Computed values

According to r2SCAN meta-GGA, ZnO (F-43m) (remark: doubtful: it includes the strain energy of another functional's geometry) has a formation enthalpy of -1.7 eV atom⁻¹. Measurements on ZnO (zincite, P63mc) find a formation enthalpy of -348.3 kJ/mol (298 K).

According to DFT (PBE), chalcopyrite BeSiN2 has a formation enthalpy of -1.2 eV atom⁻¹.

At the PBE+D4 level, tetragonal Li3PSe4 (I-42m) shows a formation enthalpy of -0.7 eV atom⁻¹.

At the revPBE level, SnAl2O4 (Ama2) (remark: doubtful: it includes the strain energy of another functional's geometry) shows a formation enthalpy of -2.4 eV atom⁻¹.

According to DFT (PBE), EuAlGa3 (I4mm) has a formation enthalpy of -0.4 eV atom⁻¹.

According to DFT (PBE), rhombohedral CaSrSTe (R3m) has a formation enthalpy of -1.9 eV atom⁻¹.

At the DFT (PBE) level, gamma-GeSi2N4 (remark: doubtful: it includes the strain energy of another functional's geometry) shows a formation enthalpy of -0.7 eV atom⁻¹.

According to DFT (PBE), monoclinic Al3GaB2As4P2 (Cm) has a formation enthalpy of -0.2 eV atom⁻¹.

According to DFT (PBE), hexagonal ZrSiC2 (P63mc) (remark: doubtful: it includes the strain energy of another functional's geometry) has a formation enthalpy of 0.0 eV atom⁻¹.

At the PET-MAD-S 1.6 (machine-learned potential) level, monoclinic Al3Ga2ScN6 (C2/m) shows a formation enthalpy of -1.2 eV atom⁻¹.

According to PET-MAD-S 1.6 (machine-learned potential), orthorhombic RuWNb2N3 (Imm2) has a formation enthalpy of -0.6 eV atom⁻¹.

According to PBEsol+D3, monoclinic ordered InSe0.75S0.25 (C2/m) has a formation enthalpy of -0.5 eV atom⁻¹.

At the PET-OMat-S (machine-learned potential) level, hexagonal NbTiCN (P-6m2) shows a formation enthalpy of -1.0 eV atom⁻¹.

At the PBE+D3(BJ) level, Na6S5O (P31m) (remark: doubtful: it includes the strain energy of another functional's geometry) shows a formation enthalpy of -1.0 eV atom⁻¹.

At the AM05 level, B27 TiSi (remark: doubtful: it includes the strain energy of another functional's geometry) shows a formation enthalpy of -0.9 eV atom⁻¹. Measurements on it find a formation enthalpy of -164.6 kJ/mol (298 K).

According to DFT-LDA, Laves phase Bi2K (remark: doubtful: it includes the strain energy of another functional's geometry) has a formation enthalpy of -0.4 eV atom⁻¹.

At the r²SCAN+rVV10 level, rhombohedral CaSiTe3 (R3m) (remark: doubtful: it includes the strain energy of another functional's geometry) shows a formation enthalpy of -0.5 eV atom⁻¹.

According to DFT (PBE), orthorhombic Ge5Si (Imm2) (remark: doubtful: it includes the strain energy of another functional's geometry) has a formation enthalpy of 0.0 eV atom⁻¹.

According to LAK, trigonal NbTaCN (P3m1) (remark: doubtful: it includes the strain energy of another functional's geometry) has a formation enthalpy of -0.8 eV atom⁻¹.

According to DFT (PBE), PtNiAl3 (P3m1) has a formation enthalpy of -0.8 eV atom⁻¹.

At the DFT-LDA level, cubic MgNi (Pm-3m) shows a formation enthalpy of 0.0 eV atom⁻¹.

According to MACE-MPA-0 (machine-learned potential), orthorhombic PtCo2Fe (Pmmm) has a formation enthalpy of 0.0 eV atom⁻¹.

According to PET-OMat-S (machine-learned potential), tetragonal Fe3MnLa4Si4 (I-42m) has a formation enthalpy of -0.6 eV atom⁻¹.

According to WC, hexagonal LiIO3 (remark: doubtful: it includes the strain energy of another functional's geometry) has a formation enthalpy of -0.8 eV atom⁻¹. When it is measured, the formation enthalpy is -122.35 kcal/mol (298 K).